Computed values

crystal; symmetry; case; functional; remark; result
TlAuP2; R3m; neutral P-on-Tl antisite defect (P_Tl), 28-atom cell; optB88-vdW; -; N(E) within ~0.4 eV of E_F 0.498 states/eV per atom
Mo3IrO8; R-3; neutral native O interstitial (O_i), 24-atom cell; DFT-PBE; -; "N(E) within ~0.4 eV of E_F 0.425 states/eV per atom; spin polarization near the Fermi level 30.03 %; total magnetization of the cell 5.447 μ_B; maximum atom-resolved spin moment 0.864 μ_B"
TiNbSi4; Pmma; -; RPBE; doubtful: the average over energy may be far from the value at the Fermi level itself, and can even change the other way; N(E) within ~0.4 eV of E_F 0.351 states/eV per atom
Ta2CrV2N5; P3m1; -; DFT-PBE; -; N(E) within ~0.4 eV of E_F 0.279 states/eV per atom
trisilver tetroxide; P2_1/c; -; SCAN; doubtful; N(E) within ~0.4 eV of E_F 0.391 states/eV per atom
CsCl-type AuZn; -; neutral B interstitial (B_i), 32-atom cell; DFT-PBE; -; N(E) within ~0.4 eV of E_F 0.244 states/eV per atom
fcc gold; -; substitutional In (In_Au), 12.5% In; DFT-PBEsol; doubtful: the k-mesh, or the interpolation on it, may be too coarse; N(E) within ~0.4 eV of E_F 0.296 states/eV per atom
MgYAg; P31m; neutral vacancy on the Y sublattice (V_Y), 27-atom cell; DFT-PBEsol; -; N(E) within ~0.4 eV of E_F 0.830 states/eV per atom
cubic double perovskite Ba2NaOsO6; -; neutral vacancy on the Ba sublattice (V_Ba), 30-atom cell; DFT-PBE; doubtful; N(E) within ~0.4 eV of E_F 0.194 states/eV per atom
W3MoSi8; Pmmm; Si-site Al (Al_Si) (next to 1 Mo, 5 Si and 4 W), 1 in 16; DFT-PBE; -; N(E) within ~0.4 eV of E_F 0.180 states/eV per atom
LaBiPb2; P4/mmm; -; DFT-PBEsol; doubtful; N(E) within ~0.4 eV of E_F 0.654 states/eV per atom
InH2F; P4/mmm; Cd substituting for In, 1 in 8; DFT-PBE; -; N(E) within ~0.4 eV of E_F 0.067 states/eV per atom
RuPdSi4; R-3m; Si-site In (In_Si) (10-fold site), 1 in 16; revTPSS; -; N(E) within ~0.4 eV of E_F 0.394 states/eV per atom
rutile-type iridium(IV) oxide; -; -; DFT-PBEsol; -; N(E) within ~0.4 eV of E_F 0.491 states/eV per atom
MgCu2-type ZrFe2; -; Zr-site Ta (Ta_Zr), 12.5% Ta; DFT-PBE; -; "N(E) within ~0.4 eV of E_F 0.867 states/eV per atom; spin polarization near the Fermi level -13.74 %; total magnetization of the cell 24.52 μ_B; maximum atom-resolved spin moment 1.891 μ_B"
YTiGe; P4/nmm; -; DFT-r2SCAN; -; N(E) within ~0.4 eV of E_F 0.913 states/eV per atom
Ta2AsP; Imm2; neutral vacancy on the Ta sublattice (V_Ta) (next to 4 As and 2 P), 36-atom cell; DFT-PBE; -; N(E) within ~0.4 eV of E_F 0.372 states/eV per atom
MgCeLuGe2; Cmmm; -; DFT-PBE; -; "N(E) within ~0.4 eV of E_F 1.240 states/eV per atom; spin polarization near the Fermi level 46.91 %; maximum atom-resolved spin moment 0.471 μ_B"
Ti4InAlC2; P-6m2; -; AM05; -; N(E) within ~0.4 eV of E_F 0.377 states/eV per atom
barium manganese arsenide; I4/mmm; As-site Pb (Pb_As), 1 in 10; DFT-PBEsol; not the ground state; "N(E) within ~0.4 eV of E_F 0.777 states/eV per atom; spin polarization near the Fermi level -15.93 %; total magnetization of the cell 21.23 μ_B; maximum atom-resolved spin moment 2.343 μ_B"
TaMoS2Te2; P-6m2; Mo-site W (W_Mo), 1 in 4; DFT-PBE; -; N(E) within ~0.4 eV of E_F 0.544 states/eV per atom
AlB2-type tantalum diboride; P6/mmm; Ta-site W (W_Ta), 1 in 8; WC; -; N(E) within ~0.4 eV of E_F 0.318 states/eV per atom
palladium diselenide; Pbca; -; rev-vdW-DF2; -; N(E) within ~0.4 eV of E_F 0.577 states/eV per atom
Al3N2As; Cm; S substituting for As, 1 in 5; DFT-r2SCAN; -; N(E) within ~0.4 eV of E_F 0.081 states/eV per atom
Mg5Pb; R32; -; TPSS; doubtful; N(E) within ~0.4 eV of E_F 0.469 states/eV per atom
rutile ruthenia; -; neutral C interstitial (C_i), 24-atom cell; DFT-PBEsol; -; N(E) within ~0.4 eV of E_F 0.494 states/eV per atom
HfZrS2Te2; Pm; neutral Hf vacancy (site 2 of 2), 24-atom cell; PBE+D3(BJ); -; N(E) within ~0.4 eV of E_F 0.306 states/eV per atom
BaPd2As2; P4/mmm; Ba-site K (K_Ba), 16.7% K; DFT-PBEsol; -; N(E) within ~0.4 eV of E_F 0.546 states/eV per atom
Ti2WMoSi4; Pmm2; neutral vacancy on the Si sublattice (V_Si) (next to 1 Mo, 6 Si, 4 Ti and 1 W), 32-atom cell; DFT-PBEsol; -; N(E) within ~0.4 eV of E_F 0.542 states/eV per atom
PtNi3Si4; Pm; neutral Ni vacancy (site 3 of 3), 32-atom cell; DFT-PBE; -; N(E) within ~0.4 eV of E_F 0.309 states/eV per atom
AuSn2; Pbca; neutral Sn-on-Au antisite defect (Sn_Au), 24-atom cell; LAK; -; N(E) within ~0.4 eV of E_F 0.317 states/eV per atom
PtSeTe; P3m1; As substituting for Se, 1 in 9; DFT-PBE; doubtful; N(E) within ~0.4 eV of E_F 0.318 states/eV per atom